## SrCaGe2O6 in #15
r²SCAN results
absolute value of the nuclear quadrupole coupling constant of calcium: 5.52 MHz
Ca NQR frequency ν_NQR (highest line): 1.18 MHz
principal EFG component Vzz at the Ge site: -12.4 ×10²¹ V/m²
ηQ(Ge): 0.54
absolute value of the nuclear quadrupole coupling constant of germanium: 58.9 MHz
Ge NQR frequency ν_NQR (highest line): 9.58 MHz